the gas-phase proton-transfer reaction HfF₄ + PH₃ → Hf(PH₂)F₃ + HF was studied in ωB97M-V//ωB97X-D3(BJ) (remark: this method missed its lab check on activation energies; the saddle lies below the separated products), where its activation enthalpy at 298 K (from separated reactants, singlet path) equals 137.6 kJ/mol.
Within PW6B95-D3(BJ)//ωB97X-D3(BJ), the gas-phase proton-transfer reaction SiHCl₂OCH₃ + CH₃OH → SiHCl(OCH₃)₂ + HCl (remark: the same calculation in ωB97M-V missed its lab check on activation energies; part of the path wasn't followed, so the barrier may be higher) is found to have an activation enthalpy at 298 K (from separated reactants, singlet path) of 45.6 kJ/mol.
Within PBE0-D3(BJ)//ωB97X-D3(BJ), the gas-phase protolysis SnCl4 + H2O2 → Sn(OOH)Cl3 + HCl (remark: the same calculation in ωB97M-V missed its lab check on activation energies; the saddle lies below the separated products) is found to have an activation enthalpy at 298 K (from separated reactants, singlet path) of 57.8 kJ/mol.
Within CCSD(T)//ωB97X-D3(BJ), the abstraction RuCl₄(g) + CH₃(g) → RuCl₃(g) + CH₃Cl(g) (remark: the same calculation in ωB97M-V missed its lab check on activation energies; a ground state's spin is unsure; its basis overbinds saddles with such heavy atoms, so the barrier is probably too low) is found to have an activation enthalpy at 298 K (from separated reactants, quartet path) of -51.9 kJ/mol.
Within PBE0-D3(BJ)//ωB97X-D3(BJ), the gas-phase protolysis Ru(CH2CHCH2)2(cod) + N2H4 → Ru(CH2CHCH2)(NH2NH)(cod) + CH3CHCH2 (cod: 1,5-cyclooctadiene) (remark: the same calculation in ωB97M-V missed its lab check on activation energies; a far lower saddle may exist) is found to have an activation enthalpy at 298 K (from separated reactants, singlet path) of 80.8 kJ/mol.
Within PW6B95-D3(BJ)//ωB97X-D3(BJ), the gas-phase abstraction Ga(C2H5)3 + Br → Ga(CH3CH)(C2H5)2 + HBr (remark: the same calculation in ωB97M-V missed its lab check on activation energies; the saddle lies below the separated products; a lower saddle may exist) is found to have an activation enthalpy at 298 K (from separated reactants, doublet path) of 12.6 kJ/mol.
the gas-phase abstraction IrH(CO)4 + NH2 → Ir(CO)4 + NH3 was studied in ωB97M-V//ωB97X-D3(BJ) (remark: this method missed its lab check on activation energies; strong spin-orbit coupling is left out), where its activation enthalpy at 298 K (from separated reactants, doublet path) equals 1.4 kJ/mol.
Within CCSD(T)//ωB97X-D3(BJ), the formation of PtH(GeH₃)Cl₂(CO)₂ from PtCl₂(CO)₂ and GeH₄ by gas-phase oxidative addition (remark: the same calculation in ωB97M-V missed its lab check on activation energies; its basis overbinds saddles with such heavy atoms, so the barrier is probably too low) is found to have an activation enthalpy at 298 K (from separated reactants, singlet path) of 80.1 kJ/mol.
Within ωB97M-V//ωB97X-D3(BJ), the gas-phase abstraction Ir(acac)3 + OH → Ir(CH3C(O)CHC(CH2)O)(acac)2 + H2O (acac: acetylacetonate) (remark: this method missed its lab check on activation energies) is found to have an activation enthalpy at 298 K (from separated reactants, doublet path) of -8.4 kJ/mol.
the gas-phase abstraction Cu(hfac)(vtms) + OH → Cu(Si(CH2)(CH3)2(CHCH2))(hfac) + H2O (hfac: hexafluoroacetylacetonate, vtms: vinyltrimethylsilane, SiC5H12) was studied in r2SCAN-D4//ωB97X-D3(BJ) (remark: the same calculation in ωB97M-V missed its lab check on activation energies), where its activation enthalpy at 298 K (from separated reactants, doublet path) equals -44.2 kJ/mol.
Within PBE0-D3(BJ)//ωB97X-D3(BJ), the gas-phase proton-transfer reaction Sn(CH₃O)₂Cl₂ + CH₃OH → Sn(CH₃O)₃Cl + HCl (remark: the same calculation in ωB97M-V missed its lab check on activation energies; the saddle lies below the separated products) is found to have an activation enthalpy at 298 K (from separated reactants, singlet path) of 36.9 kJ/mol.
Within CCSD(T)//PBE0-D3(BJ), the gas-phase reaction IrI3 + NH3 → IrI2(NH2) + HI (remark: not checked against measurements; a ground state's spin is unsure; the program warned about an electronic state; the products need a change of spin; the barrier from the reactants' complex may be much higher) is found to have an activation enthalpy at 298 K (one step, from separated reactants) of 55.5 kJ/mol.
the gas-phase reaction Rh(Me-amd)(CO)₂ + HF → RhH(Me-amd)F(CO)₂ (Me-amd: N,N'-dimethylacetamidinate) was studied in ωB97M-V//ωB97X-D3(BJ) (remark: this method missed its lab check on activation energies), where its activation enthalpy at 298 K (from separated reactants, singlet path) equals 160.6 kJ/mol.
Within CCSD(T)//ωB97X-D3(BJ), the gas-phase proton-transfer reaction SiHF₂N(CH₃)₂ + HF → SiF₃N(CH₃)₂ + H₂ (remark: the same calculation in ωB97M-V missed its lab check on activation energies) is found to have an activation enthalpy at 298 K (from separated reactants, singlet path) of 113.4 kJ/mol.
the gas-phase proton-transfer reaction Ti(OH)F₃ + H₂O → Ti(OH)₂F₂ + HF was studied in PW6B95-D3(BJ)//ωB97X-D3(BJ) (remark: the same calculation in ωB97M-V missed its lab check on activation energies; the saddle lies below the separated products), where its activation enthalpy at 298 K (from separated reactants, singlet path) equals 35.1 kJ/mol.
Within PBE0-D3(BJ)//ωB97X-D3(BJ), the gas-phase proton-transfer reaction SiH(CH₃)₂(OH) + H₂O → SiH(CH₃)(OH)₂ + CH₄ (remark: the same calculation in ωB97M-V missed its lab check on activation energies) is found to have an activation enthalpy at 298 K (from separated reactants, singlet path) of 153.1 kJ/mol.
the gas-phase protolysis Si(CH3)3(N(CH3)2) + CH3CH2OH → Si(CH3)2(N(CH3)2)(OCH2CH3) + CH4 was studied in ωB97M-V//ωB97X-D3(BJ) (remark: this method missed its lab check on activation energies), where its activation enthalpy at 298 K (from separated reactants, singlet path) equals 171.4 kJ/mol.
Within ωB97M-V//ωB97X-D3(BJ), the gas-phase proton-transfer reaction Zr(CH₃O)Cl₃ + CH₃OH → Zr(CH₃O)₂Cl₂ + HCl (remark: this method missed its lab check on activation energies; the saddle lies below the separated products) is found to have an activation enthalpy at 298 K (from separated reactants, singlet path) of 4.0 kJ/mol.
the gas-phase oxidative addition Rh(acac)(cod) + SiH₂Cl₂ → Rh(SiH₂Cl)(acac)(cod)Cl (acac: acetylacetonate, cod: 1,5-cyclooctadiene) was studied in PBE0-D3(BJ)//ωB97X-D3(BJ) (remark: the same calculation in ωB97M-V missed its lab check on activation energies; a lower saddle may exist), where its activation enthalpy at 298 K (from separated reactants, singlet path) equals 60.2 kJ/mol.
the gas-phase formation of Ga(SiCl₃)F₂ and HF from GaF₃ and SiHCl₃ by silylation was studied in ωB97M-V//ωB97X-D3(BJ) (remark: not checked against measurements), where its activation enthalpy at 298 K (from separated reactants, singlet path) equals 131.5 kJ/mol.
the gas-phase ligand exchange NbH3Cp2 + AlCl3 → NbH2Cp2Cl + AlHCl2 was studied in PBE0-D3(BJ)//ωB97X-D3(BJ) (remark: not checked against measurements; the saddle lies below the separated products), where its activation enthalpy at 298 K (from separated reactants, singlet path) equals -11.2 kJ/mol.
Within ωB97M-V//ωB97X-D3(BJ), the formation of IrH(CH₃O)Cl(CO)₂ from IrCl(CO)₂ and CH₃OH by gas-phase oxidative addition (remark: this method missed its lab check on activation energies) is found to have an activation enthalpy at 298 K (from separated reactants, singlet path) of 34.3 kJ/mol.
the gas-phase abstraction ScCp2Cl + H → ScCp2 + HCl was studied in PW6B95-D3(BJ)//ωB97X-D3(BJ) (remark: the same calculation in ωB97M-V missed its lab check on activation energies; the saddle lies below the separated products), where its activation enthalpy at 298 K (from separated reactants, doublet path) equals 27.3 kJ/mol.
Within ωB97M-V//ωB97X-D3(BJ), the gas-phase abstraction SiCl(CH3)3 + Br → SiCl(CH2)(CH3)2 + HBr (remark: this method missed its lab check on activation energies; the saddle lies below the separated products; a lower saddle may exist) is found to have an activation enthalpy at 298 K (from separated reactants, doublet path) of 59.1 kJ/mol.
the gas-phase protolysis TaF3I2 + HI → TaF2I3 + HF was studied in ωB97M-V//ωB97X-D3(BJ) (remark: this method missed its lab check on activation energies; the saddle lies below the separated products), where its activation enthalpy at 298 K (from separated reactants, singlet path) equals 43.4 kJ/mol.
vapor-phase SiF₂ insertion into a bond of SiH₂I₂ producing SiHF₂SiHI₂ was studied in CCSD(T)//ωB97X-D3(BJ) (remark: the same calculation in ωB97M-V missed its lab check on activation energies; its basis overbinds saddles with such heavy atoms, so the barrier is probably too low), where its activation enthalpy at 298 K (from separated reactants, singlet path) equals 104.8 kJ/mol.
the gas-phase abstraction Mo(PhMe)2 + OH → Mo(cyclo[C(CH2)CHCHCHCHCH])(PhMe) + H2O was studied in ωB97M-V//ωB97X-D3(BJ) (remark: this method missed its lab check on activation energies), where its activation enthalpy at 298 K (from separated reactants, doublet path) equals -96.2 kJ/mol.
the protolysis reaction TaI₅(g) + CH₃CH(CH₃)OH(g) → Ta(CH₃CH(CH₃)O)I4(g) + HI(g) was studied in PW6B95-D3(BJ)//ωB97X-D3(BJ) (remark: the same calculation in ωB97M-V missed its lab check on activation energies), where its activation enthalpy at 298 K (from separated reactants, singlet path) equals -12.6 kJ/mol.
Within PW6B95-D3(BJ)//ωB97X-D3(BJ), the gas-phase abstraction Si(CH3)3(N(CH3)2) + NH2 → Si(CH2)(CH3)2(N(CH3)2) + NH3 (remark: the same calculation in ωB97M-V missed its lab check on activation energies) is found to have an activation enthalpy at 298 K (from separated reactants, doublet path) of 21.3 kJ/mol.
Within r2SCAN-D4//ωB97X-D3(BJ), the gas-phase silylation MoHCp(CO)3 + Si2H6 → Mo(SiH3)Cp(CO)3 + SiH4 (remark: not checked against measurements) is found to have an activation enthalpy at 298 K (from separated reactants, singlet path) of 253.2 kJ/mol.
the gas-phase insertion Ti(N(CH3)2)2Cl2 + SiCl2 → Ti(N(CH3)2)2(SiCl3)Cl was studied in ωB97M-V//ωB97X-D3(BJ) (remark: this method missed its lab check on activation energies), where its activation enthalpy at 298 K (from separated reactants, singlet path) equals -34.1 kJ/mol.
Within CCSD(T)//ωB97X-D3(BJ), the gas-phase proton-transfer reaction W(OH)₂F₄ + H₂O → W(OH)₃F₃ + HF (remark: the same calculation in ωB97M-V missed its lab check on activation energies; its basis overbinds saddles with such heavy atoms, so the barrier is probably too low) is found to have an activation enthalpy at 298 K (from separated reactants, singlet path) of 43.8 kJ/mol.